r2SCAN+rVV10 run on HNMe2 adsorbed on Si(100)-(2×1), with one Br on each dimer atom, associative (non-dissociative) adsorption at 0.85 nm⁻² finished: closest nonbonded contact between adsorbate H and surface Br = 3.02 Å